DFT results

When a surface Si atom (bonded to 3 Si, and to F of the adsorbate; 2.9 Å below the adsorbate-free surface's top heavy atom; one of 2 alike) beside reacted ClF3 (split into Cl (on Si) and 3 × F (on Si)) on Si(100)-(2×1) with every dimer capped by one NH₂ and one H, the NH₂ groups aligned on one side of the row (surface coverage 0.85 nm⁻²) is calculated with PBEsol ΔSCF on r2SCAN+rVV10 geometries (remark: other products may be lower), the core-level Si 2p3/2 binding energy (from the vacuum level of the adsorbate-free surface, calibrated to one measured line) is 104.30 eV and the core-level Si 2p3/2 binding-energy shift (relative to the substrate's own line) is 0.91 eV.

When a Si atom (in C6H14NSi; bonded to N and 2 C, and to O of the surface) of the adsorbed product of the step O-H* + SiMe3(NC4H8) → O-SiMe2(NC4H8)* + CH4 on SiO₂(101) (α-cristobalite, single SiOH: 4.9 nm⁻²) (surface coverage 0.61 nm⁻²) is calculated with HSE06 ΔSCF on r2SCAN+rVV10 geometries (remark: its lab check passed, but had no case like this; the product may have lower forms), the core-level Si 2p3/2 binding energy (from the vacuum level of the adsorbate-free surface, calibrated to one measured line) is 107.02 eV and the core-level Si 2p3/2 binding-energy shift (relative to the substrate's own line) is -1.67 eV.